DFT results

4H-silicon carbide, Be_C, 4H polytype, charge +3, spin 1/2, on the quasi-cubic site of C, about C1 symmetry, nucleus: Si with 4 C at 1.87 to 1.89 Å, 3.07 Å from the atom with the most spin / HSE06 / N↑ − N↓ in the atom's Voronoi cell 0.007 electrons / N_s↑ − N_s↓ in the atom's PAW sphere 0.004 electrons / local p-channel spin population (PAW-sphere projection) 0.001 electrons
diamond (carbon), Hg_C, charge 0, spin 1, about C2v symmetry, nucleus: Hg with 4 C at 1.91 to 1.96 Å, part of the defect, 1.96 Å from the atom with the most spin / r²SCAN on HSE06 geometries / N↑ − N↓ in the atom's Voronoi cell 0.274 electrons
germanium-I, Fe_Ge, at the measured lattice, charge -2, spin 2, about D2d symmetry, nucleus: Ge with 4 Ge at 2.44 to 2.46 Å, 3.97 Å from the atom with the most spin, mean of 8 alike / r²SCAN on HSE06 geometries / N↑ − N↓ in the atom's Voronoi cell 0.022 electrons
o-hafnium oxide (space group Pca21, orthorhombic), Sc_Hf–Mg_Hf complex, charge 0, spin 1/2, about C1 symmetry, nucleus: Sc with 6 O at 2.02 to 2.26 Å, part of the defect, 4.17 Å from the atom with the most spin / PBEsol on HSE06 geometries (remark: a lower, rearranged state exists; the electron may be partly the host's own) / N↑ − N↓ in the atom's Voronoi cell 0.001 electrons